First-principles data

Within HSE06 on r²SCAN+rVV10 geometries, a Pbcn-phase Hf0.5Zr0.5O2 supercell with substitutional doping of 3.12 Ta per 100 cations and 1.56 N per 100 anions (0 GPa, Zr16Hf15TaO63N quasirandom supercell, single configuration) (remark: not checked against measurements) is found to have a ΔE relative to the polar Pca2_1 phase of 16.4 meV per formula unit. antipolar orthorhombic (Pbca) Hf0.5Zr0.5O2 with Nb on 12.5% of the cation sites and charge-compensating vacancies on 3.12% of the cation sites (0 GPa, Zr14Hf13Nb4O64 quasirandom supercell, single configuration) was studied in HSE06 on r²SCAN+rVV10 geometries (remark: not checked against measurements), where its ΔE relative to the polar Pca2_1 phase equals -4.5 meV per formula unit. t-HfO2:Pb (P42/nmc) with 9.38% Pb on the cation sublattice and 4.69% charge-compensating V_O on the O sublattice (0 GPa, Hf29Pb3O61 quasirandom supercell, single configuration) was studied in HSE06 on r²SCAN+rVV10 geometries (remark: the same calculation in r2SCAN+rVV10 missed its lab check; the tetragonal cell is distorted, and is tetragonal only on average), where its ΔE relative to the polar Pca2_1 phase equals -15.7 meV per formula unit. Within HSE06 on r²SCAN+rVV10 geometries, antipolar Hf0.5Zr0.5O2 (orthorhombic, Pbca, No. 61) with cation-site occupancies of 3.12% Ga and 3.12% Sc and a compensating O-site vacancy fraction of 1.56% (0 GPa, Hf15Zr15GaScO63 quasirandom supercell, single configuration) (remark: not checked against measurements) is found to have a ΔE relative to the polar Pca2_1 phase of -6.3 meV per formula unit. m-phase ZrO2 (P21/c), uncompensated V_O site fraction 4.69% (Zr32O61 cell at its equilibrium lattice parameters) was studied in PBEsol (remark: not checked against measurements), where its ΔE relative to the polar Pca2_1 phase equals -39.9 meV per formula unit. Within LDA, Lu-Nb co-doped Pbcn HfO2 (12.5 cat.% Lu, 12.5 cat.% Nb) (0 GPa, Hf24Lu4Nb4O64 quasirandom supercell, single configuration) (remark: not checked against measurements) is found to have a ΔE relative to the polar Pca2_1 phase of 109.1 meV per formula unit. Within PBEsol, antipolar orthorhombic (Pbca) Hf0.25Zr0.75O2 with Ce on 3.12% of the cation sites (stress-free, one quasi-random Zr24Hf7CeO64 cell) (remark: not checked against measurements) is found to have a ΔE relative to the polar Pca2_1 phase of -11.2 meV per formula unit. monoclinic (P21/c) ZrO2 with La on 6.25% and Ce on 3.12% of cation sites and compensating vacancies on 1.56% of O sites (0 GPa, Zr29La2CeO63 quasirandom supercell, single configuration) was studied in PBEsol (remark: not checked against measurements), where its ΔE relative to the polar Pca2_1 phase equals -22.4 meV per formula unit. Within PBEsol, a Pbcn-phase HfO2 supercell with substitutional doping of 12.5 Al per 100 cations and 6.25 F per 100 anions (0 GPa, Hf28Al4O60F4 quasirandom supercell, single configuration) (remark: not checked against measurements; a more distorted form of the stress-free polar phase is lower) is found to have a ΔE relative to the polar Pca2_1 phase of -4.3 meV per formula unit. P42/nmc Al:HfO2 (6.25% Al on the cation sublattice, 1.56% compensating V_O on the O sublattice, dopants filling adjacent (010) cation planes in sequence, indexed in the polar-phase cell) (Hf30Al2O63 cell at its equilibrium lattice parameters) was studied in LDA (remark: the same calculation in r2SCAN+rVV10 missed its lab check), where its ΔE relative to the polar Pca2_1 phase equals 9.5 meV per formula unit. Al,Ta co-doped antipolar orthorhombic Pbca HfO2 with 3.12% Al and 3.12% Ta on the cation sites (0 GPa, Hf30AlTaO64 quasirandom supercell, single configuration) was studied in r²SCAN+rVV10 (remark: not checked against measurements), where its ΔE relative to the polar Pca2_1 phase equals -14.6 meV per formula unit. Within PBEsol, monoclinic (P21/c) Hf0.5Zr0.5O2 with Al on 6.25% of the cation sites, Ce on 3.12% of the cation sites and compensating vacancies on 1.56% of the O sites (stress-free, one quasi-random Zr15Hf14Al2CeO63 cell) (remark: not checked against measurements) is found to have a ΔE relative to the polar Pca2_1 phase of -46.3 meV per formula unit.